Computed values

When the gas-phase dissociation MoO(acac)2 → MoO(acac) + acac (acac: acetylacetonato) is calculated with r2SCAN-D4//ωB97X-D3(BJ) (remark: not checked against measurements; a ground state's spin is unsure), the bond cleavage energy at 0 K is 4.05 eV.

We ran CCSD(T)//ωB97X-D3(BJ) on the gas-phase dissociation GaH2(OiPr) → GaH(OiPr) + H (remark: not checked against measurements) and found that its bond cleavage energy at 0 K is 3.42 eV.

We ran B2GP-PLYP-D3(BJ)//ωB97X-D3(BJ) on the gas-phase dissociation InBr3(NCMe) → InBr3 + MeCN (NCMe: acetonitrile) (remark: not checked against measurements) and found that its bond cleavage energy at 0 K is 0.89 eV.

When the dissociation of gaseous In(O2CH)3 into In(O2CH)2 and O2CH is calculated with ωB97M-V//ωB97X-D3(BJ) (remark: not checked against measurements), the bond cleavage energy at 0 K is 4.22 eV.

When the reaction Si(O)H(OH)(g) → SiO(OH)(g) + H(g) is calculated with CCSD(T)//ωB97X-D3(BJ) (remark: not checked against measurements), the bond cleavage energy at 0 K is 3.77 eV.

We ran CCSD(T)//ωB97X-D3(BJ) on the gas-phase dissociation 1-C6H12 → nPr + allyl (parent molecule: 1-hexene, allyl: allyl radical) (remark: not checked against measurements) and found that its bond cleavage energy at 0 K is 3.17 eV.

We ran PBE0-D3(BJ)//ωB97X-D3(BJ) on the reaction HCN(g) → CH(g) + N(g) (parent molecule: hydrogen cyanide) (remark: not checked against measurements) and found that its bond cleavage energy at 0 K is 9.62 eV.

We ran r2SCAN-D4//ωB97X-D3(BJ) on the reaction GaCl(NH2)2(g) → Ga(NH2)2(g) + Cl(g) (remark: not checked against measurements) and found that its bond cleavage energy at 0 K is 4.50 eV.

When the reaction SnCl2Br2(g) → SnClBr2(g) + Cl(g) is calculated with B2GP-PLYP-D3(BJ)//ωB97X-D3(BJ) (remark: not checked against measurements), the bond cleavage energy at 0 K is 3.43 eV.

We ran B2GP-PLYP-D3(BJ)//ωB97X-D3(BJ) on the gas-phase dissociation TeCl(OiPr) → TeCl + OiPr (remark: not checked against measurements) and found that its bond cleavage energy at 0 K is 2.35 eV.

When the reaction TeHF(g) → TeH(g) + F(g) is calculated with CCSD(T)//ωB97X-D3(BJ) (remark: not checked against measurements), the bond cleavage energy at 0 K is 3.41 eV.

We ran CCSD(T)//ωB97X-D3(BJ) on the dissociation of gaseous BCl2(NH2) into BCl2 and NH2 (remark: not checked against measurements) and found that its bond cleavage energy at 0 K is 5.75 eV.

We ran B2GP-PLYP-D3(BJ)//ωB97X-D3(BJ) on the gas-phase dissociation VI2 → VI + I (remark: not checked against measurements) and found that its bond cleavage energy at 0 K is 3.39 eV.

When the gas-phase dissociation ZrCpMe3 → ZrCpMe2 + CH3 is calculated with ωB97M-V//ωB97X-D3(BJ) (remark: not checked against measurements), the bond cleavage energy at 0 K is 3.09 eV.

When the gas-phase dissociation CuCl(PH3) → Cu(PH3) + Cl is calculated with B2GP-PLYP-D3(BJ)//ωB97X-D3(BJ) (remark: not checked against measurements), the bond cleavage energy at 0 K is 5.03 eV.

We ran B2GP-PLYP-D3(BJ)//ωB97X-D3(BJ) on the gas-phase dissociation Fe(dmbd) → Fe + dmbd (dmbd: 2,3-dimethylbutadiene) (remark: not checked against measurements) and found that its bond cleavage energy at 0 K is 0.57 eV.

When the gas-phase dissociation RuCp(SiH3)(CO)2 → RuCp(SiH3)(CO) + CO is calculated with r2SCAN-D4//ωB97X-D3(BJ) (remark: not checked against measurements), the bond cleavage energy at 0 K is 2.17 eV.

We ran CCSD(T)//ωB97X-D3(BJ) on the reaction GeF(NH2)(g) → Ge(NH2)(g) + F(g) (remark: not checked against measurements) and found that its bond cleavage energy at 0 K is 5.52 eV.

We ran ωB97M-V//ωB97X-D3(BJ) on the gas-phase dissociation Ru(Me-amd)2(CO) → Ru(Me-amd)(CO) + Me-amd (Me-amd: N,N'-dimethylacetamidinato) (remark: not checked against measurements) and found that its bond cleavage energy at 0 K is 3.53 eV.

When the gas-phase dissociation MoO2Cl2(NMe3) → MoO2Cl(NMe3) + Cl is calculated with r2SCAN-D4//ωB97X-D3(BJ) (remark: not checked against measurements), the bond cleavage energy at 0 K is 3.55 eV.

We ran CCSD(T)//ωB97X-D3(BJ) on the reaction NbCl(g) → Nb(g) + Cl(g) (remark: not checked against measurements) and found that its bond cleavage energy at 0 K is 4.52 eV.

We ran PBE0-D3(BJ)//ωB97X-D3(BJ) on the gas-phase dissociation B(SiMe3)Cl2 → BCl2 + SiMe3 (remark: not checked against measurements) and found that its bond cleavage energy at 0 K is 3.69 eV.

When the gas-phase dissociation SnEt2Cl → SnEtCl + C2H5 is calculated with B2GP-PLYP-D3(BJ)//ωB97X-D3(BJ) (remark: not checked against measurements), the bond cleavage energy at 0 K is 1.18 eV.

We ran CCSD(T)//ωB97X-D3(BJ) on the dissociation of gaseous MoCl2(CO) into MoCl2 and CO (remark: not checked against measurements; a ground state's spin is unsure) and found that its bond cleavage energy at 0 K is 0.97 eV.